Calculated properties

Within r²SCAN+U, Na2MoF6 (space group No. 136) is found to have a Curie temperature of 0.80 K, a mean field temperature of 1.2 K, a Curie Weiss temperature of 1.2 K, a magnon bandwidth of 0.63 meV, a spin wave stiffness of 1.1 meV Å² and an exchange stiffness of 0.01 pJ/m.
Within DFT-r2SCAN, Mg6GaO8 (space group No. 225) is found to have a Curie temperature of 128 K, a mean field temperature of 178 K, a Curie Weiss temperature of 178 K and a magnon bandwidth of 754 meV.